DFT results

ordered ZnS$_{0.5}$Se$_{0.5}$ (space group R3m) by Stillinger-Weber (force field) → atomic volume 21 Å^3/atom
Ga4TeSe3 (space group P3m1), As substituting for Se (site 2 of 3), 8.33% As by r²SCAN+D3(BJ) (remark: doubtful: the moment doesn't fit the electron count, so bands are partly filled on this k-mesh) → M$_{tot}$ per cell 0.741 Bohr magnetons, maximum site-projected spin moment 0.061 Bohr magnetons
GeSnO4 (space group Pmn21), neutral O vacancy (next to 3 Ge), 24-atom cell by HSE06@PBE → computed width of the largest electronic gap close to E$_{F}$ 1.074 eV, computed HOMO-LUMO gap 1.074 eV
HfWO4 (space group Cmmm), (010) surface, 13.9 Å film by LDA → electronic density of states near the Fermi level (within about 0.2 eV) 0.662 states/eV per atom
trigonal Cd₂AsBr (11-20) surface (space group P3m1, No. 156), film 9.0 angstroms in thickness by PBE → computed VBM–CBM gap 0.8 eV
KLaHf2O6 (space group Imm2), (100) surface, 8.8 Å film by HSEsol (remark: doubtful: the cells may differ in a second way, such as a distortion that only some of them made, so their differences needn't come from the stated change) → EA 2.0 eV
Hf2ZrSe6 (space group C2/m), sheet, 1 layer by PBE+D3(BJ) → computed smallest direct gap 0.539 eV
CdZnTe2 (space group P3m1) by HSEsol → computed VBM–CBM gap 1.4 eV
AlBP$_{2}$ (space group R3m) by PET-MAD-S 1.6+D3(BJ) (machine-learned potential) → frequency of the highest optical mode at Γ in the computed cell 716.4 cm-1
rutile MnF$_{2}$, point defect Fe$_\text{Mn}$, 1 in every 8 substituted by PBEsol → M$_{tot}$ per cell 1 Bohr magnetons, maximum site-projected spin moment 4.415 Bohr magnetons
orthorhombic ReMo₂WSe₈ (space group Imm2, No. 44), P substituting for Se (site 3 of 4), dopant: P, 6.25% by r²SCAN+D3(BJ) → electronic density of states near the Fermi level (within about 0.4 eV) 0.217 states/eV per atom
In$_{4}$PAs$_{2}$Sb (space group Pmm2), neutral point defect V$_\text{In}$ (next to 2 As and 2 P), supercell size: 32 atoms, reference: pure elements by PBE+D3(BJ) (remark: doubtful: it includes the strain energy of another functional's geometry) → E$_{f}$ 3.4 eV
rock-salt ZnO, (110) surface, 6.1 Å thick film by rigid-ion Morse (force field) → surface energy 1.9 J m-2
4H-SnS$_{2}$ (space group P6$_{3}$mc) by PBE+D3(BJ) → computed smallest direct gap 1.428 eV [expt.: SnS2 (CdI2 type, P-3m1): smallest direct gap 2.88 eV (single crystal, forbidden direct transitions, optical absorption)]
PbSe (space group Cmcm), sheet, layer count 4 by PBE0@PBE → computed smallest direct gap 1.976 eV [expt.: bulk PbSe (rocksalt, Fm-3m): smallest direct gap 0.29 eV (300 K)]
Ag4BrCl3 (space group Pm-3m) by GFN1-xTB (tight binding) → mixing energy relative to AgCl and AgBr in the Fm$\bar{3}$m structure -0.194 meV/atom